With DFT-PBEsol, we obtain for NbAuAl in P-6m2 a minimum optical phonon frequency ω_min at the Γ point (imaginary modes negative) of 91.89 1/cm, a ρ_ab (phonon-limited, 300 K) of 43.47 μΩ·cm, a phonon contribution to the c-axis resistivity at room temperature of 71.36 μΩ·cm, an electron-phonon interaction constant lambda of 0.434 and an electronic mean free path ℓ at room temperature of 3.473 nm.
With DFT-PBEsol, we obtain for BaSb2B2O7 in No. 155 an elastic stiffness constant C13 of 48.48 GPa, an elastic stiffness constant C33 of 97.96 GPa, an elastic stiffness constant C44 of 17.38 GPa, a VRH Poisson's ratio of 0.359, a polycrystalline longitudinal sound velocity of 4.709 km/s and a shear sound speed (polycrystalline) of 2.205 km/s.
Calculations on Cu2GaScTe4 in No. 82 with mBEEF (remark: doubtful: it includes the strain energy of another functional's geometry) yield a heat of formation of -0.5 eV/atom.
Calculations on NaBaAgVSe4 in No. 82 with SevenNet-0 (machine-learned potential) yield an elastic stiffness constant C44 of 7.68 GPa, a VRH Poisson's ratio of 0.381, a polycrystalline longitudinal sound velocity of 2.958 km/s, a shear sound speed (polycrystalline) of 1.296 km/s and an elastic Debye temperature θ_D of 142.4 K.
With DFT (r2SCAN), we obtain for pyrite-type GeN2 (+1.5% biaxial strain in the (001) plane) a static relative permittivity of 16.
Calculations on VCoSi in No. 216 (+2.4% biaxial strain in the (001) plane, other dimensions held) with DFT-PBEsol yield a minimum optical phonon frequency ω_min at the Γ point (imaginary modes negative) of 275.9 1/cm.
With hybrid DFT (HSE06), we obtain for Sr2NbO4 in No. 139 (at 20 GPa) a cell volume per atom of 13 A^3/atom.
Calculations on MgZnTe2 in Pmc21 (+2.4% biaxial strain in the (100) plane) with vdW-DF-C09 yield a computed bandgap energy of 1.5 eV.
Calculations on CuPSe in No. 31 with DFT (r2SCAN) yield a heat of formation of 0.0 eV/atom.
Calculations on NbRh2Al3 in P4/mmm (+1% biaxial strain in the (001) plane) with OFR2 yield a density of electronic states g(E) within roughly 0.2 eV on either side of the Fermi level of 0.390 states/eV per atom, a strain energy E_s of 2.297 meV/atom and a mean in-plane normal stress in the tension-positive convention of 2.677 GPa.
Calculations on BaPt3Ga2 in No. 191 with hybrid DFT (HSE06) (remark: doubtful: it includes the strain energy of another functional's geometry) yield a heat of formation of -1.0 eV/atom.
Calculations on ZrHfAg in No. 129 (on the lattice of ZrTaAg) with DFT (r2SCAN) yield a product of resistivity and electron mean free path along the c direction of 17.38 10⁻¹⁶ Ω m².
Calculations on Na2PbSnCl6 in No. 146 with DFT-PBEsol (remark: without LO-TO splitting) yield a maximum zone-center phonon frequency (no LO-TO splitting) of 226 1/cm.
Calculations on Si7C in No. 38 (-2% biaxial strain in the (010) plane) with DFT-PBEsol (remark: doubtful) yield an electron-phonon interaction constant lambda of 0.216 and an electronic mean free path ℓ at room temperature of 11.64 nm.
With M06-SX, we obtain for carbon diselenide in No. 15 a computed smallest valence-to-conduction band gap at the same k-point of 2.883 eV.
With MACE-MPA-0+D3(BJ) (machine-learned potential), we obtain for ordered YAl0.5Ga0.5O3 in No. 14 a shear sound speed (polycrystalline) of 4.178 km/s and an elastic Debye temperature θ_D of 628.3 K.
With rVV10, we obtain for ordered LuInSe2.5S0.5 in No. 8 a Voigt–Reuss–Hill shear modulus of 16.58 GPa, a polycrystalline Young's modulus (Hill) of 43.27 GPa, a VRH Poisson's ratio of 0.305 and a directionally averaged hole effective mass (harmonic mean) of 0.308 m_e.
With r²SCANh, we obtain for Cu2ZnGa2Se5 in No. 8 a computed bandgap energy of 0.9 eV.
Calculations on La2CoNiSe6 in R-3 with DFT (r2SCAN) yield a heat of formation of -1.2 eV/atom.
With SOGGA, we obtain for ordered Pb2ZnSe1.5Te1.5 in No. 8 a cell volume per atom of 29 A^3/atom.
With SevenNet-l3i5+D3(BJ) (machine-learned potential), we obtain for MgAg2SnSe4 in No. 121 (+1% biaxial strain in the (100) plane) a strain energy E_s of 0.449 meV/atom and a mean in-plane normal stress in the tension-positive convention of 0.262 GPa.
With DFT (r2SCAN), we obtain for CaAg2In in Fm-3m a density of electronic states g(E) within roughly 0.2 eV on either side of the Fermi level of 0.411 states/eV per atom, an orientationally averaged unscreened plasma frequency of 6.372 eV and a ρ_0λ averaged over transport directions of 11.57 10⁻¹⁶ Ω m².
Calculations on AgHg2GaTe4 in No. 121 with BEEF-vdW yield a minimum optical phonon frequency ω_min at the Γ point (imaginary modes negative) of 16.93 1/cm.
Calculations on Zn2PN3 in Cmc21 (+1% biaxial strain in the (010) plane) with DFT (r2SCAN) yield a minimum optical phonon frequency ω_min at the Γ point (imaginary modes negative) of 130.2 1/cm, a direction-averaged optical dielectric constant of 5.048 and a direction-averaged n(0) of 2.247.